Computed values

Calculations on Hg1 Mo1 Ta2 (Fm$\bar{3}$m, no. 225) (under 4 GPa pressure) with LDA yield a lowest zone-center optical phonon frequency (negative if imaginary) of 122.7 cm^-1.
Calculations on wurtzite SiGe (P6$_{3}$mc, no. 186) (under biaxial strain of -2.4% in the (0001) plane, other dimensions fixed) with GFN1-xTB (tight binding) yield a lowest zone-center optical phonon frequency (negative if imaginary) of 55.88 cm^-1.
Calculations on 1T-SnSe$_{2}$ (-1.5% uniaxial deformation along [0001]) with MACE-MPA-0+D3(BJ) (machine-learned potential) yield a lowest zone-center optical phonon frequency (negative if imaginary) of 118.8 cm^-1.
With Tersoff (force field), we obtain for wurtzite GaAs (P6$_{3}$mc, no. 186) (-1.6% uniaxial deformation along [1$\bar{1}$00]) a lowest zone-center optical phonon frequency (negative if imaginary) of 93.38 cm^-1.
Calculations on AuCu3-type ThSn$_{3}$ (under biaxial strain of -3% in the (001) plane, other dimensions fixed) with r2SCAN yield a lowest zone-center optical phonon frequency (negative if imaginary) of 77.66 cm^-1.
With r2SCAN+rVV10, we obtain for Mo1 S4 Sn1 (P$\bar{6}$m2, no. 187) ((0001) in-plane biaxial strain of +1.5%) a lowest zone-center optical phonon frequency (negative if imaginary) of -51.81 cm^-1.
Calculations on Ge1 S1 Se1 (P2/m, no. 10) with optB88-vdW yield a lowest zone-center optical phonon frequency (negative if imaginary) of 78.41 cm^-1.
Calculations on Be2 C1 Li2 S1 (P4mm, no. 99) with PBE+D3(BJ) yield a lowest zone-center optical phonon frequency (negative if imaginary) of 205.4 cm^-1.